{"compound": "WOF4 adsorbed on Si-terminated tetragonal WSi2(112) precovered with 12.1 O per nm²", "system": "1.24 nm² cell", "method": "optB88-vdW//rev-vdW-DF2", "remark": "the same calculation in rev-vdW-DF2 missed its lab check on clean surfaces; the surface itself rearranges; an adsorbed state may be short-lived; it may split as it lands; may include a further rebuilding of the surface", "adsorption energy (negative if bound) [eV]": -0.85, "change in adsorption energy from the clean surface (positive if weaker) [eV]": -0.16}
{"compound": "[MoO(SO4)(OH)(H2O)3] species in an aqueous medium", "system": "distorted octahedral, doublet, ligand bound by 1 sulfuryl O; ligand, in any protonation state: sulfate", "method": "ωB97M-V/SMD//B3LYP-D4 with no outer waters", "intrinsic atomic orbital charge on Mo [e]": 1.81, "intrinsic atomic orbital charge on the SO4 ligand [e]": -1.41, "mean intrinsic atomic orbital charge per water ligand [e]": 0.17, "intrinsic atomic orbital charge on the oxo ligand [e]": -0.49, "intrinsic atomic orbital charge on the hydroxide ligand [e]": -0.41, "intrinsic atomic orbital charge on the most positive H [e]": 0.457}
{"compound": "Si dangling bond with two N and one O back bonds near the Si(001)/Si4O5N2 interface", "system": "1.9 Å into the amorphous Si4O5N2 from interface 1, total charge 0, reaction: Si-F + H2O → Si-OH + HF", "method": "r2SCAN + harmonic transition-state theory", "remark": "one path at one site in one model; only H's modes are counted, with one too many at the saddle; no tunnelling; not checked against measurements", "kinetic isotope effect on the forward rate, hydrogen over deuterium (at 125 °C)": 2.2, "kinetic isotope effect on the forward rate, hydrogen over deuterium (at 400 °C)": 1.6, "kinetic isotope effect on the reverse rate, hydrogen over deuterium (at 125 °C)": 1.8, "kinetic isotope effect on the reverse rate, hydrogen over deuterium (at 400 °C)": 1.4}
{"compound": "the gas-phase ion-pair formation e⁻ + GeMe3(dmp) → GeMe3⁻ + dmp⁺ (rearranged) + e⁻", "system": "dmp: 3-dimethylaminopropyl", "method": "r2SCAN-D4//ωB97X-D3(BJ)", "remark": "not checked against measurements", "thermochemical threshold energy at 0 K [eV]": 7.03}
{"compound": "HfO2", "system": "struck O lattice atom, baddeleyite structure, monoclinic angle β = 99°, a < b < c, 0 K, cell size 192 atoms, knock-on atom 3-coordinated by hafnium, initial momentum tilted about 3° from [001] and 69° from one of its outward bond vectors, recoil axis offset 1.0 Å from the oxygen atom 2.6 Å ahead", "method": "r2SCAN molecular dynamics", "remark": "not checked against measurements", "energy stored in the relaxed damage (after a recoil of 24.8 eV) [eV]": 5.08}
{"compound": "SiH2I2 adsorbed on GaN(0001), with NH2 on three in four of the top Ga atoms and NH3 on the rest", "system": "coverage 0.95 per nm², intact", "method": "rev-vdW-DF2//r2SCAN+rVV10", "remark": "not checked against measurements; the slab has an unscreened polarization field", "adsorption energy (negative if bound) [eV]": -0.40}
{"compound": "Si2N2O", "space_group": "Cmc21", "system": "vanadium (V, which isn't a vacancy) on Si's site, net spin 2 μB at charge -1 and 3 μB at charge -2", "method": "DD-r2SCAN", "remark": "such values missed their lab check", "emission width at 0 K (hole capture at charge -2) [eV]": 0.63}
{"compound": "gaseous Zn(dmp)2", "system": "name: bis(3-dimethylaminopropyl)zinc", "method": "ωB97X-D3(BJ)", "zero-point energy [eV]": 9.183}
{"compound": "solid Y(thd)3(bipy)", "system": "molecular crystal, P-1 symmetry, primitive-cell Z = 2, hypothetical structure with the Dy analogue as template", "method": "rev-vdW-DF2", "remark": "this method missed its lab check on differences between like compounds", "change in zero-point energy on sublimation [kJ/mol]": -5.6}
{"compound": "HfZrO4", "space_group": "Pc", "system": "Al on Hf's site next to N on O's site, polar orthorhombic phase, Hf and Zr in alternate (001) planes, charge +1, spin 1/2, on the O site with 2 Hf and 1 Zr at a mean 2.11 Å, about C1 symmetry, nucleus: Zr with 6 O at 2.03 to 2.22 Å and 1 N at 2.36 Å, 2.36 Å from the atom with the most spin", "method": "hybrid DFT (HSE06)", "remark": "the isotropic part is numerically unsure by about 3 MHz; the isotropic part lacks core polarization", "principal ⁹¹Zr hyperfine value (smallest in size) [MHz]": 7.95, "principal ⁹¹Zr hyperfine value (middle in size) [MHz]": 8.09, "principal ⁹¹Zr hyperfine value (largest in size) [MHz]": 9.48}
{"compound": "SiO2 on (001)-oriented Si", "system": "Si dangling bond (backed by three Si, a centre of the Pb family) near the interface, 0.9 Å into the Si from interface 1, total charge 0, reaction: Si-H + H′2 → Si-H′ + HH′", "method": "hybrid DFT (HSE06)", "remark": "one path at one site in one model; this method missed its lab check", "energy of the initial state relative to the neutral passivated site alone and H2 in the gas [eV]": 0.17, "energy of the transition state relative to the neutral passivated site alone and H2 in the gas [eV]": 2.83, "energy of the final state relative to the neutral passivated site alone and H2 in the gas [eV]": 0.30}
{"compound": "wurtzite AlN", "system": "Vac(Al)–Zn(Al) pair, charge -1, spin 3/2, about Cs symmetry, nucleus: N with 3 Al at 1.84 Å, 3.24 Å from the atom with the most spin", "method": "PBEsol on HSE06 geometries", "isotropic ¹⁴N hyperfine coupling a [MHz]": 7.37, "axial ¹⁴N hyperfine coupling b (A∥ = a + 2b) [MHz]": 5.92, "quadrupole coupling eQVzz/h of ¹⁴N [MHz]": 2.39, "net spin on the atom (in its Voronoi cell) [electrons]": 0.403}
{"compound": "Ga2O3 in the amorphous state", "system": "Ga atom (neighbours O at 1.82, 1.83, 1.85 and 1.85 Å; nearest metal Ga at 2.96 Å; 2.15 Å from the defect) at an O vacancy with one H 3.4 Å away (charge 0; as H on metal; the missing O was bonded to 3 Ga; the metals nearest to the vacant site are Ga at 2.2 Å, Ga at 2.4 Å, Ga at 2.6 Å, Ga at 3.1 Å and Ga at 3.3 Å)", "method": "DFT (r2SCAN)", "remark": "a learned potential made the glass; this form is never the stable one in HSE06", "net s spin on the atom (in its PAW sphere) [electrons]": -0.001, "net p spin on the atom (in its PAW sphere) [electrons]": -0.001, "net d spin on the atom (in its PAW sphere) [electrons]": 0.000}
{"compound": "amorphous ternary oxide containing gallium and zinc in a mole ratio of 2 to 1", "system": "O atom (bonded to 2 Ga and 1 Zn; 2.34 Å from the defect) at interstitial H (charge -1; as a hydroxyl; nearest metals Ga at 2.4 Å, Ga at 2.6 Å, Ga at 2.9 Å, Zn at 3.0 Å and Ga at 3.1 Å)", "method": "HSE06 on r2SCAN geometries", "remark": "such values missed their lab check; a learned potential made the glass; metals trap two of the electrons", "quadrupole coupling C_Q of ¹⁷O [MHz]": 5.12}
{"compound": "InSb", "space_group": "F-43m", "system": "in shear on (111) along [1-10], other stresses relaxed", "method": "RPBE", "true shear stress (at 35% shear strain) [GPa]": 2.70}
{"compound": "amorphous In-Ga-Zn-O (In:Ga:Zn = 3:1:1)", "system": "O atom (bonded to 2 In and 1 Ga; 3.87 Å from the defect) at an O vacancy holding one H (charge -1; as H on metal; the missing O was bonded to 4 In; nearest metals In at 2.2 Å, In at 2.3 Å, In at 2.5 Å, In at 2.6 Å and Ga at 3.5 Å)", "method": "HSE06 on r2SCAN geometries", "remark": "such values missed their lab check; a learned potential made the glass; it may ionize in a larger cell; metals trap two of the electrons, and in HSE06 such forms are almost never as stable as charge +1", "quadrupole coupling C_Q of ¹⁷O [MHz]": -3.52}
{"compound": "surface step Rh(cyclo[CCH2CH2CHCHCH2CH2CH])* → Rh* + cyclo[CCH2CH2CHCHCH2CH2CH]* on O-precovered Rh(211) (15.0 O nm⁻²)", "system": "1.07 nm² surface supercell", "method": "harmonic transition-state theory on optB88-vdW//rev-vdW-DF2", "remark": "the same calculation in rev-vdW-DF2 missed its lab check on clean surfaces' barriers; the surface itself rearranges; the layer rearranges into a higher form than its reference, and a lower one may exist; the search may have missed a lower arrangement of the layer; a lower path may have been missed; only an estimate, as no saddle converged", "log10 of the backward rate constant in s⁻¹ (300 °C, per site at unit coverages)": 4.8}
{"compound": "Ru", "space_group": "P6_3/mmc", "system": "ordered Mg-for-Ru substitution (1 per 16 Ru sites), charge-neutral Ru15Mg cell with P-6m2 symmetry, under [0001] uniaxial tensile stress, remaining stresses zero", "method": "RPBE", "true tensile stress (at 15% tensile strain) [GPa]": 27.7, "true tensile stress (at 17.5% tensile strain) [GPa]": 27.2}
{"compound": "Fe_6/NiAl(110) (clean surface)", "system": "no chemical reaction with the support", "method": "RPBE", "remark": "the same calculation in r2SCAN+rVV10 missed its lab check", "energy of the heaped or upright form less the flat-lying form [eV]": -0.33}
{"compound": "Cl2 on the (111) face of fluorinated bixbyite In2O3 with 3.4 bridging F/nm²", "system": "non-dissociative adsorption, θ = 0.56 nm⁻²", "method": "r2SCAN+rVV10", "net Bader charge on the adsorbate [e]": -0.01, "vacuum level shift on adsorption [eV]": -0.11}
{"compound": "NaCl", "space_group": "Fm-3m", "system": "[100] tensile deformation with full transverse and shear relaxation", "method": "DFT (r2SCAN)", "remark": "past the first instability in r2SCAN", "strain energy (at 10.6% tensile strain) [meV/atom]": 28.1, "strain energy (at 11.2% tensile strain) [meV/atom]": 30.7, "strain energy (at 11.9% tensile strain) [meV/atom]": 33.3, "strain energy (at 12.5% tensile strain) [meV/atom]": 35.9, "strain energy (at 13.1% tensile strain) [meV/atom]": 38.6, "strain energy (at 13.8% tensile strain) [meV/atom]": 41.3}
{"compound": "substitutional Y_Hf defect at the (010) 180° domain wall of Pca2_1 HfO2", "system": "in-register polar layers, tetragonal pattern unchanged, biaxial strain +1% in the plane normal to the polar axis, defect charge -1, non-polar parent-cell position (0, 0, 0), 1 defect/53 Å² of wall", "method": "HSE06 on r2SCAN+rVV10 geometries", "remark": "not checked against measurements; uncorrected for its images' field, which can attract the wall", "binding energy to the wall (positive if they attract) [eV]": 0.028, "size of its energy difference between the two domains [eV]": 0.000}
{"compound": "W2N", "space_group": "I4_1/amd", "system": "free-standing [001] NW (diameter 0.59 nm), modeled as a periodic W12N6 cell of 18 atoms", "method": "PBEsol on rescaled r2SCAN geometries", "remark": "functionals differ widely on its moments", "largest atomic magnetic moment [μB]": 0.00}
{"compound": "amorphous ternary oxide containing indium and zinc in a mole ratio of 1 to 3", "system": "In atom (bonded to 5 O; 3.68 Å from the defect) at an O vacancy holding one H (charge +1; as H on metal; the missing O was bonded to 4 Zn; nearest metals Zn at 1.9 Å, Zn at 2.0 Å, Zn at 2.1 Å, Zn at 2.7 Å and Zn at 3.4 Å)", "method": "LAK on r2SCAN geometries", "remark": "such values missed their lab check, which had only other elements; a learned potential made the glass; the sign means little, as η is near 1", "quadrupole coupling C_Q of ¹¹⁵In [MHz]": -211}
{"compound": "AlTa2C", "space_group": "P6_3/mmc", "system": "Si diffusing by the vacancy mechanism, occupying the Al lattice site, associated with a missing Al atom", "method": "RPBE on r2SCAN geometries", "remark": "the same calculation in r2SCAN missed its lab check", "activation energy of diffusion at a fixed vacancy concentration [eV]": 0.52}
{"compound": "decomposition of chemisorbed or physisorbed CH3C(O)CHCCH2 to surface-bound CH2CCHC(CH2)O and H on Al/Ru-terminated RuAl(110)", "method": "optB88-vdW//rev-vdW-DF2", "remark": "not checked against measurements", "reaction energy (each species adsorbed separately) [eV]": -0.06}
{"compound": "NbN", "space_group": "Fm-3m", "system": "shear plane (110), shear direction [001], remaining stresses zero", "method": "DFT (r2SCAN)", "remark": "in r2SCAN the structure is unstable, or nearly so, even before it's strained", "true shear stress (at 1.4% shear strain) [GPa]": 0.92, "true shear stress (at 3.5% shear strain) [GPa]": 2.49, "true shear stress (at 7% shear strain) [GPa]": 5.60, "true shear stress (at 10.5% shear strain) [GPa]": 8.12, "true shear stress (at 14% shear strain) [GPa]": 9.91, "true shear stress (at 14.9% shear strain) [GPa]": 10.0}
{"compound": "diffusion of the pair of substitutional Ni and a vacancy on Al sites along the (112)[1-10] symmetric tilt grain boundary in θ-CuAl2", "method": "RPBE", "remark": "not checked against measurements; the defect's lowest form includes an antisite, and might come apart", "segregation energy from the same defect in bulk CuAl2 (negative if bound) [eV]": -2.00}
{"compound": "cuprite (Cu2O)", "system": "H(i)–Zn(Cu) pair, charge 0, atom: Cu with 2 O at 1.88 to 1.90 Å and 1 H at 1.94 Å, 1.9 Å from the defect", "method": "HSE06 ΔSCF on r2SCAN geometries", "remark": "such values missed their lab check, which had only other elements", "core-level Cu 2p binding-energy shift (relative to the perfect crystal) [eV]": -0.46}
{"compound": "bare diamond(100), with symmetric dimers (2×1)", "system": "O atom (in C5H7O2; bonded to 2 C) of reacted acetylacetone (enol) (split into C5H7O2 (on C) and H (on C)), coverage 0.99 per nm²", "method": "HSE06 ΔSCF on r2SCAN+rVV10 geometries", "remark": "other products may be lower", "core-level O 1s binding energy (from the vacuum level of the adsorbate-free surface, calibrated to one measured line) [eV]": 537.42}
{"compound": "polar orthorhombic (Pca21) Hf0.75Zr0.25O2 with Ca on 3.12% of the cation sites and compensating vacancies on 1.56% of the O sites", "system": "stress-free, one quasi-random Hf23Zr8CaO63 cell, uniform polarization reversal with oxygen crossing the cation planes, through Pbcm", "method": "DFT (r2SCAN)", "remark": "the same calculation in r2SCAN+rVV10 missed its lab check; real films switch at far lower fields", "intrinsic coercive field from the path's steepest slope (forward) [MV/cm]": 18.3, "intrinsic coercive field from the path's steepest slope (backward) [MV/cm]": 18.4}
{"compound": "S in place of one Mo atom 4.6 Å below the Si-terminated hexagonal MoSi2(10-11) surface", "system": "S relaxes off the site", "method": "rev-vdW-DF2", "remark": "this method missed its lab check on pure metals", "substitution energy (S taken from gaseous H2S minus H2, Mo returned to solid Mo) [eV]": 3.70}